Simulation summary

TiPdGe [P-62m] / DFT (r2SCAN) (remark: metallic, and in good metals electrons carry most of the heat) / B/G 2.47 / longitudinal sound velocity 5.57 km s⁻¹ / shear wave velocity 2.86 km s⁻¹ / average elastic wave velocity v<sub>m</sub> 3.20 km s⁻¹ / Debye temperature θ<sub>D</sub> 382 K / κ<sub>L</sub>,min 1.0 W/(m·K)
Sc<sub>12</sub>Co<sub>6</sub>Te [Im-3, No. 204] / DFT (r2SCAN) (remark: metallic, and in good metals electrons carry most of the heat) / B/G 2.24 / longitudinal sound velocity 5.16 km s⁻¹ / shear wave velocity 2.73 km s⁻¹ / average elastic wave velocity v<sub>m</sub> 3.05 km s⁻¹ / Debye temperature θ<sub>D</sub> 339 K / κ<sub>L</sub>,min 0.82 W/(m·K)
LaAu<sub>8</sub>Al<sub>2</sub> [P-1, No. 2] / DFT (r2SCAN) (remark: metallic, and in good metals electrons carry most of the heat) / B/G 4.10 / longitudinal sound velocity 3.27 km s⁻¹ / shear wave velocity 1.40 km s⁻¹ / average elastic wave velocity v<sub>m</sub> 1.59 km s⁻¹ / Debye temperature θ<sub>D</sub> 178 K / κ<sub>L</sub>,min 0.48 W/(m·K)
Au(SeO<sub>3</sub>)Cl [P-1, No. 2] / r²SCAN+rVV10 / B/G 2.41 / longitudinal sound velocity 2.69 km s⁻¹ / shear wave velocity 1.39 km s⁻¹ / average elastic wave velocity v<sub>m</sub> 1.56 km s⁻¹ / Debye temperature θ<sub>D</sub> 179 K / κ<sub>L</sub>,min 0.45 W/(m·K)
LaFe<sub>2</sub>Al<sub>5</sub> [Immm, No. 71] / DFT (r2SCAN) (remark: metallic, and in good metals electrons carry most of the heat) / B/G 1.51 / longitudinal sound velocity 5.93 km s⁻¹ / shear wave velocity 3.51 km s⁻¹ / average elastic wave velocity v<sub>m</sub> 3.89 km s⁻¹ / Debye temperature θ<sub>D</sub> 445 K / κ<sub>L</sub>,min 1.1 W/(m·K)
In<sub>2</sub>Ga<sub>9</sub>Al [P4/mmm, No. 123] / DFT (r2SCAN) (remark: metallic, and in good metals electrons carry most of the heat) / B/G 4.50 / longitudinal sound velocity 3.31 km s⁻¹ / shear wave velocity 1.37 km s⁻¹ / average elastic wave velocity v<sub>m</sub> 1.55 km s⁻¹ / Debye temperature θ<sub>D</sub> 171 K / κ<sub>L</sub>,min 0.46 W/(m·K)
Al<sub>4</sub>TiO<sub>8</sub> [C2/m, No. 12] / DFT (r2SCAN) / B/G 1.79 / longitudinal sound velocity 9.55 km s⁻¹ / shear wave velocity 5.40 km s⁻¹ / average elastic wave velocity v<sub>m</sub> 6.01 km s⁻¹ / Debye temperature θ<sub>D</sub> 826 K / κ<sub>L</sub>,min 2.4 W/(m·K)
Bi<sub>3</sub>AsTe<sub>6</sub> [R3m, No. 160] / r²SCAN+rVV10 / B/G 1.57 / longitudinal sound velocity 2.76 km s⁻¹ / shear wave velocity 1.62 km s⁻¹ / average elastic wave velocity v<sub>m</sub> 1.80 km s⁻¹ / Debye temperature θ<sub>D</sub> 167 K / κ<sub>L</sub>,min 0.32 W/(m·K)
VMn<sub>3</sub>Co<sub>4</sub> [I4/mmm, No. 139] / DFT (r2SCAN) (remark: metallic, and in good metals electrons carry most of the heat) / B/G 1.54 / longitudinal sound velocity 6.48 km s⁻¹ / shear wave velocity 3.82 km s⁻¹ / average elastic wave velocity v<sub>m</sub> 4.24 km s⁻¹ / Debye temperature θ<sub>D</sub> 553 K / κ<sub>L</sub>,min 1.5 W/(m·K)
Ti<sub>6</sub>IrSb [Pm-3, No. 200] / DFT (r2SCAN) (remark: metallic, and in good metals electrons carry most of the heat) / B/G 2.99 / longitudinal sound velocity 5.26 km s⁻¹ / shear wave velocity 2.53 km s⁻¹ / average elastic wave velocity v<sub>m</sub> 2.84 km s⁻¹ / Debye temperature θ<sub>D</sub> 332 K / κ<sub>L</sub>,min 0.88 W/(m·K)
Y<sub>3</sub>Mg<sub>3</sub>IrCu<sub>2</sub> [P-62m, No. 189] / DFT (r2SCAN) (remark: metallic, and in good metals electrons carry most of the heat) / B/G 2.96 / longitudinal sound velocity 4.21 km s⁻¹ / shear wave velocity 2.03 km s⁻¹ / average elastic wave velocity v<sub>m</sub> 2.28 km s⁻¹ / Debye temperature θ<sub>D</sub> 245 K / κ<sub>L</sub>,min 0.60 W/(m·K)
NiVAsO<sub>6</sub> [P-31c, No. 163] / r²SCAN+U / B/G 2.07 / longitudinal sound velocity 7.22 km s⁻¹ / shear wave velocity 3.92 km s⁻¹ / average elastic wave velocity v<sub>m</sub> 4.37 km s⁻¹ / Debye temperature θ<sub>D</sub> 607 K / κ<sub>L</sub>,min 1.8 W/(m·K)
Sc<sub>4</sub>Cu<sub>2</sub>AgAl [R-3m, No. 166] / DFT (r2SCAN) (remark: metallic, and in good metals electrons carry most of the heat) / B/G 2.31 / longitudinal sound velocity 5.32 km s⁻¹ / shear wave velocity 2.79 km s⁻¹ / average elastic wave velocity v<sub>m</sub> 3.12 km s⁻¹ / Debye temperature θ<sub>D</sub> 352 K / κ<sub>L</sub>,min 0.87 W/(m·K)
Fe3TiV2(PO4)6 [P1] / r²SCAN+U / B/G 2.98 / longitudinal sound velocity 7.95 km s⁻¹ / shear wave velocity 3.83 km s⁻¹ / average elastic wave velocity v<sub>m</sub> 4.30 km s⁻¹ / Debye temperature θ<sub>D</sub> 560 K / κ<sub>L</sub>,min 1.7 W/(m·K)
Ba<sub>4</sub>Ir [Cmmm, No. 65] / r²SCAN+rVV10 (remark: metallic, and in good metals electrons carry most of the heat) / B/G 2.29 / longitudinal sound velocity 1.92 km s⁻¹ / shear wave velocity 1.01 km s⁻¹ / average elastic wave velocity v<sub>m</sub> 1.13 km s⁻¹ / Debye temperature θ<sub>D</sub> 90 K / κ<sub>L</sub>,min 0.16 W/(m·K)
zinc-blende aluminium phosphide / DFT (r2SCAN) / B/G 1.75 / longitudinal sound velocity 8.25 km s⁻¹ / shear wave velocity 4.69 km s⁻¹ / average elastic wave velocity v<sub>m</sub> 5.22 km s⁻¹ / Debye temperature θ<sub>D</sub> 567 K / κ<sub>L</sub>,min 1.3 W/(m·K); vs measured: Debye temperature 687 K (300 K)